First-principles data

crystal; system; method; remark; Zn 2p3/2 BE (vs. E_vac of the adsorbate-free surface, one-point calibration to experiment) [eV]
(0001)-oriented wurtzite-phase ZnO, surface-hydroxylated to 5.6 bridging OH groups/nm²; "surface Zn atom (bonded to 4 O; 1.3 Å below the adsorbate-free surface's top heavy atom; one of 4 alike) beside intact adsorbed C2H4, adsorbate coverage of 0.92 per nm²"; PBEsol ΔSCF on r2SCAN+rVV10 geometries; "the slab has an unscreened polarization field; the slab's own field lowers the top's lines by roughly 0.2 eV against the substrate's; its calibration, in a metal, may not carry over; a bond of the surface opens"; 1024.47